Calculated properties

HfNb2C3 (P-3m1) | isotropic Eliashberg theory in PBEsol | isotropic Eliashberg T$_{c}$ 4.4 K
IrTaO$_{4}$ (I4$_{1}$md) | r2SCAN meta-GGA | volume per atom 11 A^3/atom
MgFeVMo$_{3}$O$_{14}$ (P1) | r²SCAN+U | volume per atom 15 A^3/atom
L12 Ni$_{3}$Pt, (221) facet | r2SCAN meta-GGA | workfunction 4.7 eV
Co (Fm-3m) | Meep, on r²SCAN | polarization extinction ratio (PER) of the wire grid at 365 nm 32.8 dB | wire grid polarizer transmission (365 nm) 69 %
La$_{3}$Sc$_{5}$O$_{12}$ (Ia-3d) | HSE06 hybrid DFT | theoretical energy band gap 5.2 eV
BaAu2Sn2 (P4/nmm), (100) surface | r2SCAN meta-GGA | workfunction 3.8 eV
Sc4Pd3Cu (P4/mmm) | anisotropic Eliashberg theory in PBEsol | T$_{c}$ (aniso. Eliashberg) 0.4 K